crystal, symmetry, case, method, remark, enthalpy of dissolution per solute atom at saturation [eV], relaxation volume ΔV_rel [Å³ per solute atom]
SrNiGe3, I4mm, dilute Ag solute, r²SCAN, it replaces Ni, 0.48, 14.2